Computed values

compound; case; method; remark; mean O 1s BE shift vs. defect-free bulk in the initial-state approximation (2 atoms 3.6 Å from the defect centre, lower-valued of 2 groups at this distance) [eV]; initial-state O 1s core-level shift (CLS, binding-energy scale) from pristine bulk for one atom in the shell 3.6 Å from the defect center, higher in value of the shell's 2 site classes [eV]; initial-state O 1s core-level binding-energy shift relative to the perfect crystal (single atom 3.7 Å from the defect center, lower value of the 2 inequivalent sites at that distance) [eV]; initial-state O 1s core-level shift (CLS, binding-energy scale) from pristine bulk for one atom in the shell 3.7 Å from the defect center, higher in value of the shell's 2 site classes [eV]
c-In2O3; molybdenum–nitrogen defect pair (Mo_In–N_O), +2 charge state, on the indium site with 6 oxygen neighbors between 2.13 and 2.23 Å; r²SCAN; such values missed their lab check; 0.62; 0.68; 0.66; 0.73